1. OH-terminated α-cristobalite SiO2(101) with 4.9 single Si-OH groups per nm², band of the symmetric Si-C stretch of CH3 bonded to Si (mixed with the symmetric Si-O stretch of O bonded to two Si; motion of the slab's own bonds; one mode per cell) at the reacting site after the step O-H* + SiMe3Cl → O-SiMe2Cl* + CH4, 1.6 nm² cell: PBEsol (remark: such values missed their lab check in r2SCAN+rVV10; the product may have lower forms; less sure, as it couples to atoms that were held) harmonic frequency ω 622 cm^-1